First-principles data

[G0W0@ωB97X-D3(BJ)//ωB97X-D3(BJ)] gaseous Si(CH2SiMe3)F3, name: trifluoro(trimethylsilylmethyl)silane: IE of occupied level 7, numbered from the top with degenerate levels merged = 15.0 eV, IE of occupied level 8, numbered from the top with degenerate levels merged = 15.1 eV, IE of occupied level 9, numbered from the top with degenerate levels merged = 15.1 eV, IE of occupied level 10, numbered from the top with degenerate levels merged = 15.7 eV, IE of occupied level 11, numbered from the top with degenerate levels merged = 15.8 eV, IE of occupied level 12, numbered from the top with degenerate levels merged = 16.2 eV
[r2SCAN] wurtzite GaN, F_N-Sc_Ga complex, total magnetic moment 1 μB for q = +1 and 0 μB for q = 0 (remark: one charge is never the lowest (negative U); it has rearranged away from the named sites; such barriers missed their lab check, and real ones can be far lower): classical activation energy for electron capture at charge +1, from the CC diagram = 0.06 eV, electron capture barrier from Marcus theory (initial charge state +1) = 0.07 eV, classical hole trapping barrier from configuration-coordinate potential energy curves, defect charge 0 before capture = 0.10 eV, ΔEb for h⁺ capture (Marcus), initial charge state 0 = 0.16 eV
[r2SCAN] carbon substituted for silicon at the coherent interface between C54-phase TiSi2(001) and oxygen-terminated alpha-quartz SiO2(0001), substituting for Si 1.3 Å from the interface plane, 1 solute per 0.59 nm², 1:1 surface-cell match, 0.1° rotation, SiO2 strained -2.9% and -3.4%, a < b < c setting (remark: not checked against measurements; an idealized interface, with no sites tried inside the SiO2; the solute relaxes over 1 Å off that site): segregation energy from its most stable form, off the lattice sites beside an empty Si site, in bulk TiSi2 (negative if bound) = -2.70 eV
[HSE06-D3(BJ)//r2SCAN+rVV10] (01-12) facet of InF3, ligand transfer F* + NbCl5 → Cl* + NbFCl4, which hands Cl to a top In atom (originally bonded to 6 F), surface unit cell of 1.17 nm² (remark: not checked against measurements): initial-state adsorption energy E_ads (negative values indicate binding) = -1.67 eV, energy of reaction between the separated reactants and the separated products = -0.58 eV
[PBEsol ΔSCF on HSE06+D3(BJ) geometries] amorphous HfO2 on monolayer WSe2, W atom (bonded to 1 H at 1.88 Å and 5 Se at 2.49 to 2.53 Å; bonded to the added H; 3.1 Å into the monolayer WSe2 from the other interface) at a Se vacancy with added 2 H (charge -1; spin moment 1 μB; 2.0 Å into the monolayer WSe2 from the interface) in a stack (remark: atoms' shifts narrowly missed their lab check; one small model of the interface; the mean of any spin-split line): W 4f core-level binding-energy shift relative to the mean line inside the defect-free monolayer WSe2 = -0.51 eV
[r2SCAN+rVV10] (Ga, V) co-doped monoclinic HfO2 (P21/c) with 9.38% Ga and 9.38% V on the cation sites, stress-free, Hf26Ga3V3O64 SQS supercell, one configuration: ECN of O = 3.0, mean O bond length = 2.049 angstrom
[LAK with a full core hole on r2SCAN geometries] a-GaZnO (Ga:Zn = 1:5), O atom (of a hydroxyl; neighbours Zn at 2.01 Å (which has 4 O), Zn at 2.05 Å (4 O), Zn at 2.16 Å (4 O); H at 1.002 Å; 1.0 Å from the defect) at interstitial H (charge +1; as a hydroxyl; nearest metals Zn at 2.3 Å, Zn at 2.3 Å, Zn at 2.4 Å, Zn at 2.6 Å and Zn at 2.9 Å) (remark: such values missed their lab check; a learned potential made the glass): ΔE_onset (O K-edge XAS, relative to the same atom without the defect) = 1.78 eV, O K-edge XAS centroid shift vs. the same atom in the defect-free structure = 1.12 eV
[LAK on r2SCAN geometries] a-InGaO (In:Ga = 2:1), O atom (bonded to 2 In and 1 Ga at 1.86 to 2.13 Å), defect-free, melt-quenched sample 4 (remark: such values missed their lab check; a learned potential made the glass): oxygen-17 quadrupolar coupling C_Q = 4.95 MHz
[r2SCAN ΔSCF] amorphous indium gallium zinc oxide with an atomic ratio of In:Ga:Zn = 10:1:1, Zn atom (neighbours O at 1.93, 1.93, 1.96 and 2.08 Å; nearest metal In at 2.95 Å; 2.21 Å from the defect) at an O vacancy (charge +2; the missing O was bonded to 3 In and 1 Zn; nearest metals In at 2.0 Å, Zn at 2.2 Å, In at 2.2 Å, In at 2.9 Å and Zn at 3.1 Å) (remark: not checked against measurements; a learned potential made the glass; includes a lasting rearrangement of the glass; without the cell's charged background, about 0.2 eV higher per unit of positive charge): ΔEB(Zn 2p) with respect to the pristine-film Zn average = 0.25 eV
[HSE06-D3//r2SCAN+rVV10] SiMe3Cl adsorbed on AlN(10-10), with one NH2 on each top Al and one H on each top N, intact molecule, surface coverage 1.08 nm^-2 (remark: not checked against measurements): E_slab+ads − E_slab − E_ads,free = -0.50 eV
[RPBE ΔSCF on r2SCAN+rVV10 geometries] uncovered (111) face of palladium, O atom (in C5O5W; bonded to C; O-C 1.16 Å; one of 4 alike) of reacted W(CO)6 (split into C5O5W (on Pd) and CO (on Pd)), adsorption density 0.95 nm⁻² (remark: its lab check passed, but had no case like this; other products may be lower): O 1s BE (vs. EF, one-point calibration to experiment) = 531.19 eV
[r2SCAN ΔSCF on r2SCAN+rVV10 geometries] fully NH-covered TiN(111), with NH on the N sites that continue the bulk lattice, Hf atom (bonded to 4 Cl, and to 2 N of the surface) of intact adsorbed HfCl4, adsorption density 1.08 nm⁻² (remark: not checked against measurements; an idealized termination; less sure for a transition metal in a compound): XPS chemical shift of Hf 4f7/2 vs. Hf bonded to 4 Cl in HfCl4(g) (adsorbate-free surface work function added) = -5.18 eV, initial-state Hf 4f7/2 binding energy shift (vs. Hf bound to 4 Cl in gaseous HfCl4, work function of the adsorbate-free surface added) = -2.89 eV, final-state (FS) term of the Hf 4f7/2 CLS (ref. Hf bound to 4 Cl in HfCl4 gas, adsorbate-free surface WF added) = -2.29 eV
[binary-encounter-Bethe (BEB) theory on G0W0 levels//ωB97X-D3(BJ)] gaseous Fe(CO)3(NCMe), name: (acetonitrile)tricarbonyliron (remark: not checked against measurements): total ionisation cross section σ_ion for 50 eV electrons = 18.5 Å², total ionisation cross section σ_ion for 70 eV electrons = 20.4 Å², total ionisation cross section σ_ion for 100 eV electrons = 20.7 Å², total ionisation cross section σ_ion for 200 eV electrons = 17.8 Å², total ionisation cross section σ_ion for 500 eV electrons = 11.3 Å², total ionisation cross section σ_ion for 1000 eV electrons = 7.05 Å²
[r2SCAN] Ta2C (P-3m1), Fe on C's site (remark: not checked against measurements): solution energy of Fe relative to bulk Fe and diamond = 7.10 eV
[PBEsol ΔSCF on r2SCAN+rVV10 geometries] (2×2) phase of fcc-site O on Ir(111) at 1/4 ML coverage, C atom (in CO; bonded to O, and to O of the surface) of reacted dicobalt hexacarbonyl tert-butylacetylene (split into C10H10Co2O4 (on Ir), CO (on Ir and O) and CO2 (with O from the slab, with no bond to the surface)), adsorption density 0.98 nm⁻² (remark: not checked against measurements; other products may be lower): core-level C 1s binding-energy shift (relative to C bonded to O and Co in gaseous CCTBA, a mean over 6 such atoms, after adding the adsorbate-free surface's work function) = 1.23 eV
[r2SCAN] a-InGaO (In:Ga = 3:1), In atom (bonded to 5 O; to 4 O without the defect; 3.88 Å from the defect) at an O vacancy holding two H (charge 0; as two H on metals; the missing O was bonded to 2 In and 2 Ga; nearest metals Ga at 1.8 Å, In at 2.3 Å, Ga at 2.5 Å, In at 2.6 Å and Ga at 3.5 Å) (remark: such values missed their lab check, which had only other elements; a learned potential made the glass): C_Q(¹¹⁵In) = -304 MHz, quadrupolar asymmetry parameter ηQ = 0.38
[HSE06 on r2SCAN geometries] Ni_i in amorphous GeO2, total charge +2, sample mean over the set of cells (remark: not checked against measurements; a learned potential made the glass): ΔE‡ for 10 Å migration from the lowest-energy site = 1.58 eV
[HSE06 on r2SCAN geometries] a-GaZnO (Ga:Zn = 5:1), Ga atom (bonded to 4 O; to 5 O without the defect; 3.85 Å from the defect) at interstitial H (charge -1; as H on metal; nearest metals Ga at 1.5 Å, Zn at 2.0 Å, Ga at 3.0 Å, Ga at 3.3 Å and Ga at 3.3 Å) (remark: such values missed their lab check; a learned potential made the glass; usually not the lowest form at this charge; includes a lasting rearrangement of the glass): ⁷¹Ga quadrupolar coupling constant C_Q = 29.4 MHz
[HSE06-D3(BJ)//r2SCAN+rVV10] hydroxylated (101) face of α-cristobalite (SiO2) bearing 4.9 Q³ silanols per nm², etch step (*O)3SiF + HF(g) → (*O)2SiF2 + *OH (HF breaking the Si-O back bond; biaxially strained by +4%), 1.76 nm² supercell (remark: r2SCAN+rVV10 missed its lab check on barriers; a higher saddle may lie on the way): activation energy Ea with respect to the adsorbed reactant state = 1.67 eV, barrier height relative to the separated reactants = 0.94 eV, reverse barrier height = 1.17 eV
[HSE06 (relaxed in HSE06)] H_i defect in amorphous In-Al-Zn oxide, cation ratio In:Al:Zn = 3:1:2, mean of the values at the individual sites (remark: a learned potential made the glass; not checked against measurements; the RPA puts such levels lower in energy; some of its traps are shallow in r2SCAN, and may ionise in a larger cell): (+1/-1) level's depth below the conduction band minimum = -0.57 eV, depth of the ε(+1/-1) transition level below the CBM, after any downhill hop at each charge = -0.58 eV
[PBEsol] Al (Fm-3m), O adatom on the (111) surface, stepped (332) slab, no reconstruction, step type: B (close-packed, triangular microfacet), terrace width: 13.1 Å, coverage: 1 O per 8.5 Å of step, site: fcc hollow at step, Al coordination: 2 edge + 1 terrace (remark: converged only to about 0.04 eV): work function change relative to the clean surface = -0.04 eV
[DD-RSH-CAM] zinc-blende ZnS (F-43m), Er on Zn's site: r_min(Er–S), charge state q = +1 = 2.54 angstrom, Er displacement from the ideal lattice site, charge state +1 = 0.10 angstrom, r_min(Er–S), charge state q = -1 = 2.54 angstrom, Er displacement from the ideal lattice site, charge state -1 = 0.24 angstrom
[PBE0-D3(BJ)/SMD//B3LYP-D4] wet-etch step in which HCl in water breaks the Al-N bond of the AlN cluster model Al(OH)2(H2O)-NHAl(OH)2(H2O), adduct-free direct pathway, 1 M etchant as a preformed complex, 3 added explicit waters (remark: this method missed its lab check; includes the metal's uptake of water; the metal may hold too few waters; forms with a further bridge, which can be much lower, were left out): G(reactant complex) − G(separated reactants) at 25 °C = -36.1 kJ/mol, Gibbs energy of activation Δ‡G at 25 °C referenced to the separated reactants (Al–Cl bond making, Al–N bond breaking) = 22.5 kJ/mol, product-complex free energy at 25 °C, referenced to the free reactants = -73.4 kJ/mol
[r2SCAN+rVV10] chlorine-passivated Si(100)-2×1 surface with one chlorine atom on each dimer atom, etch step Cl2(g) → Cl (held as an anion, near the surface but with no covalent bond to it) + Cl (on the site's own Si and its neighbour Si), with the surface's Si-Si (the named bond) parted (the first reaction of Cl2 near the Si-Si dimer bond of (*Si)2(*SiCl)SiCl; biaxially strained by -2%), 1.14 nm² supercell (remark: this method missed its lab check on barriers; another bond may react more easily): activation energy Ea with respect to the adsorbed reactant state = 0.72 eV, barrier height relative to the separated reactants = 0.54 eV, reverse barrier height = 0.61 eV, Ea,overall (largest value of later-state energy minus earlier-state energy) = 0.72 eV
[HSE06] m-HfO2, W_i, total magnetic moment 1 μB for q = +3 and 0 μB for q = +2 (remark: such barriers missed their lab check, and real ones can be far lower): classical activation energy for electron capture at charge +3, from the CC diagram = 1.02 eV, electron capture barrier from Marcus theory (initial charge state +3) = 0.84 eV
[DD-PBE0 on HSE06 geometries] cubic GaAs, Ga_As-Ga_As complex, charge -1, spin 1/2, about C1 symmetry, nucleus: Ga with 3 As at 2.45 to 2.53 Å and 1 Ga at 2.54 Å, 2.54 Å from the atom with the most spin (remark: sensitive to the k-mesh): net unpaired spin inside the atomic Voronoi polyhedron = 0.039 electrons
[HSE06 on r2SCAN+rVV10 geometries] h-BN-like bulk ZnO (layers kept flat) with 8.33% of the cations replaced by Na and 4.17% of the O atoms removed for charge compensation, stress-free, Zn44Na4O46 SQS supercell, one configuration (remark: this method missed its lab check): theoretical VBM–CBM gap (counting any defect levels) = 2.17 eV
[LAK on r2SCAN geometries] amorphous In-Ga-Zn oxide (In:Ga:Zn = 5:1:6), O atom (bonded to 3 In and 1 Zn; 2.70 Å from the defect) at an O vacancy with one H 2.5 Å away (charge -1; as H on metal; the missing O was bonded to 2 In and 2 Zn; the metals nearest to the vacant site are In at 1.6 Å, In at 1.9 Å, In at 2.5 Å, Zn at 2.5 Å and Zn at 2.8 Å) (remark: such values missed their lab check; a learned potential made the glass; it may ionize in a larger cell; metals trap two of the electrons, and in HSE06 such forms are almost never as stable as charge +1; includes a lasting rearrangement of the glass): oxygen-17 quadrupolar coupling C_Q = 3.02 MHz
[r2SCAN ΔSCF on r2SCAN+rVV10 geometries] bare Cu(111), N atom (in C6H18N3Sn; bonded to 2 C and Sn; one of 2 alike) of reacted Sn(NMe2)4 (split into C6H18N3Sn (on Cu) and C2H6N (on Cu)), coverage 0.67 per nm² (remark: its lab check passed, but had no case like this; other products may be lower): N 1s BE (vs. EF, one-point calibration to experiment) = 397.48 eV
[RPBE//rev-vdW-DF2] reaction AlH(CH3)2* → AlH(CH3)* + CH3* on Al-terminated RuAl(100) precovered with 2.5 (EtCp) per nm², 1.61 nm² surface supercell (remark: the layer rearranges into a higher form than its reference, and a lower one may exist; the barrier may be too high, as the path starts above the reactants' lowest state; the search may have missed a lower arrangement of the layer; the barrier may be too low, as DFT didn't follow the whole path; the reactant is unbound in this method, so this means little): activation energy from the adsorbed reactant = 1.89 eV
[r2SCAN] β-Si3N4 (P63/m), Ge_Si-P_Si complex, ground-state structure at each charge state q (remark: not checked against measurements): trace of the relaxation volume tensor for q = -1, EF at the VBM = 6.2 Å^3, Ω_rel for q = -1 with EF at the conduction-band minimum = 3.9 Å^3, dE_f/dε_∥ ((001) biaxial strain, tension positive, charge state -1, EF = E_VBM) = -267 meV/%, rate of change of the formation energy with uniaxial-stress tensile strain along [100], q = -1, Fermi energy at the valence band edge, lowest value over orientations = -106 meV/%, formation energy change per unit tensile strain under [100] uniaxial stress, highest value over orientations, q = -1, EF at the valence band maximum = -27 meV/%
[r2SCAN] Mo (Im-3m), cleavage through a sheet of Pd on Mo sites in the (100) plane, 2.52 Pd per nm² or 1 per 4 primitive cells of the plane, neutral cell, cut between atomic planes 1.58 Å apart (remark: not checked against measurements; r2SCAN probably overstates the clean faces' magnetism): change in rigid work of separation per Pd atom relative to the pure crystal = -2.51 eV, maximum traction under rigid separation = 37.3 GPa, peak traction change Δσ_max/σ_max,0 relative to the pure crystal = -13.0 %